First-principles data

compound	space group	case	theory	remark	result
Ti3MoN2	Imm2	neutral Mo antisite on the Ti site (site 3 of 3), under -3% of biaxial strain in the (001) plane ({001} on the underlying tetragonal axes), 30-atom cell	DFT (r2SCAN)	-	density of states within about 0.4 eV of the Fermi level 0.633 states/eV per atom
TiMo3S4Se4	Pmm2	-	r2SCAN+rVV10	-	density of states within about 0.4 eV of the Fermi level 0.291 states/eV per atom
Ti5C2N3	C2/m	P atom occupying a C lattice site, 1 in 6	DFT-PBE	-	density of states within about 0.4 eV of the Fermi level 0.361 states/eV per atom
CdPt3	Pm-3m	In atom occupying a Cd lattice site, 1 in 8	DFT-PBE	-	density of states within about 0.4 eV of the Fermi level 0.800 states/eV per atom
VHf2NbC4	Pmmm	N substituting for C (next to 4 Hf and 2 V), 25% N	SCAN	-	density of states within about 0.4 eV of the Fermi level 0.460 states/eV per atom
Co3Fe	Pm-3m	-	DFT-PBE	-	density of states within about 0.4 eV of the Fermi level 1.133 states/eV per atom; spin polarisation near the Fermi level -40.62 %; largest spin moment on one atom 2.575 μB
Ag2PdH4	I4/mmm	-	DFT-PBE	-	density of states within about 0.4 eV of the Fermi level 0.043 states/eV per atom; highest zone-centre vibration of the computed cell 1667 cm⁻¹
Si4CGe3	Amm2	-	DFT (LDA)	-	density of states within about 0.4 eV of the Fermi level 0.130 states/eV per atom
TaVC2	R-3m	Pb atom occupying a Ta lattice site, 1 in 7	DFT-PBEsol	-	density of states within about 0.4 eV of the Fermi level 0.410 states/eV per atom
Ta2Nb2C3	R3m	neutral missing C atom (next to 6 Ta), 28-atom cell	DFT (r2SCAN)	-	density of states within about 0.4 eV of the Fermi level 0.389 states/eV per atom
Cd3SnS4	Cmmm	As atom occupying a S lattice site (next to 4 Cd and 2 Sn), 12.5% As	revPBE	doubtful: the average over energy may be far from the value at the Fermi level itself, and can even change the other way	density of states within about 0.4 eV of the Fermi level 0.194 states/eV per atom
ordered In0.5Ga0.5P	R-3m	-	DFT-PBE	-	density of states within about 0.4 eV of the Fermi level 0.479 states/eV per atom
A15 Mo3Os	-	Au atom occupying an Os lattice site, 1 in 8	r2SCAN+rVV10	-	density of states within about 0.4 eV of the Fermi level 0.906 states/eV per atom
Li6CoCl8	I4/mmm	Ni atom occupying a Li lattice site, 1 in 12	DFT-PBE	doubtful	density of states within about 0.4 eV of the Fermi level 0.323 states/eV per atom; spin polarisation near the Fermi level -99.98 %
Zr5Al2C3	C2/m	N substituting for C (site 1 of 2), 1 in 9	DFT (r2SCAN)	-	density of states within about 0.4 eV of the Fermi level 0.300 states/eV per atom
PdNiGeSi	Pmm2	-	LAK	-	density of states within about 0.4 eV of the Fermi level 0.292 states/eV per atom